Calculated properties

We ran DFT-PBE on CrVO4-type FePO4 and found that its first-shell O bond distance (max.) is 1.572 angstrom.
We ran PET-OMAD-S (machine-learned potential) on VWO5 (I4mm) (remark: without LO-TO splitting) and found that its highest Γ-point phonon frequency is 965 1/cm.